Computed values

## monoclinic HfO2 (space group P21/c), F on O's site next to interstitial H, on the O site with 3 Hf neighbours at a mean 2.08 Å, net spin 1 μB at charge +1 and 0 μB at charge 0, in a metastable form at charge 0
HISS results
remark: one charge is never the lowest (negative U); this method missed its lab check
trap level Et − Ev (0/+): 6.21 eV
trap depth Ec − Et (0/+): 0.36 eV

## Ni₂Al₃ (space group P3̄m1, #164), (011̄1) surface, outer planes as cut: Al/Ni/Al/Ni at depths of 0.0/0.4/0.9/1.4 Å, axes: 4.0 × 4.0 × 4.9 Å
RPBE//rev-vdW-DF2 results
remark: not checked against measurements
surface energy γ: 1.51 J/m^2

## amorphous 4:2:3 indium-gallium-zinc oxide, O atom (bonded to 1 In and 2 Ga; 3.59 Å from the defect) at an O vacancy (charge 0; the missing O was bonded to 3 In; nearest metals In at 1.6 Å, In at 2.0 Å, In at 2.2 Å, Ga at 3.0 Å and Zn at 3.2 Å)
HSE06 on r²SCAN geometries results
remark: such values missed their lab check; a learned potential made the glass
nuclear quadrupole coupling constant C_Q of ¹⁷O: 5.38 MHz

## Pd2Be (space group I4/mmm), r2SCAN structure
LAK results
(ρ₀λ)_a, constant mean free path: 8.84 ×10⁻¹⁶ Ω m²
ρ₀λ product along c (constant mean free path approximation): 10.0 ×10⁻¹⁶ Ω m²
resistivity × mean free path (constant MFP, based on direction-averaged conductivity): 9.20 ×10⁻¹⁶ Ω m²

## CH₂CH* dissociation to CH₂C* + H* at the (101̄5) surface of ruthenium
harmonic transition-state theory on r²SCAN+rVV10//rev-vdW-DF2 results
remark: the same calculation in rev-vdW-DF2 missed its lab check on barriers
log₁₀ of the forward rate constant kf (s⁻¹) at 200 °C: 9.6
log₁₀ of the forward rate constant kf (s⁻¹) at 300 °C: 10.3
log₁₀ of the forward rate constant kf (s⁻¹) at 400 °C: 10.8
log10 of the reverse rate constant in s⁻¹ at 300 °C, per site at unit coverages: 3.5

## the gas-phase reaction cyclo[C(CH2CH3)CH2CH2CHCHCH] → cyclo[C(CH2CH3)CH2CHCHCHCH] + H
r²SCAN+rVV10//PBE0-D3(BJ) results
remark: not checked against measurements
ΔHr(T = 298 K): 285.7 kJ/mol

## Cl transfer to the surface (MoOCl₄* → MoOCl₃* + Cl*) on the Si-terminated (112) slab of tetragonal MoSi₂ with a preadsorbed O layer of 12.1 atoms nm⁻², supercell area of 1.24 nm²
r²SCAN+rVV10//rev-vdW-DF2 results
remark: the same calculation in rev-vdW-DF2 missed its lab check on clean surfaces' barriers; the layer has a lower arrangement that the search missed; the surface itself rearranges; may include a further rebuilding of the surface; any barrier to entering the layer is left out; the top lies below the separated reactants or products
apparent activation barrier, referenced to the gas-phase reactant: -2.20 eV

## amorphous Si₃N₄ with NH₂ and NH surface densities of 4.3 and 4.3 nm⁻², respectively, Si atom (bonded to 2 H and 2 Cl, and to N of the surface) of intact adsorbed SiH2Cl2, areal coverage of 0.86 per square nanometer
r²SCAN ΔSCF on r²SCAN+rVV10 geometries results
remark: its lab check passed, but had no case like this; one small patch, and a learned potential made the glass; the surface is metastable, as it has a lower form
Si 2p3/2 core ionization energy (relative to the vacuum level of the surface with no adsorbate, calibrated using one experimental peak): 105.91 eV
EB(Si 2p3/2) − EB(substrate Si 2p3/2): 0.68 eV
initial-state part of BE(Si 2p3/2) − BE(substrate Si 2p3/2): 0.46 eV
final-state contribution to the Si 2p3/2 core-level shift relative to the substrate peak: 0.22 eV